## CrTiV2 (P4/mmm, No. 123), neutral H interstitial defect (H_i), 32-atom cell, from the pure elements
PET-OMat-S (machine-learned potential) results
formation energy: -0.58 eV

## SSe9Sn3Ti2 (P1, No. 1), substitutional Bi impurity at the Se site (Bi_Se) (site 6 of 9), 1 in 18
optB88-vdW results
N(E) within ~0.4 eV of EF: 0.304 states/eV per atom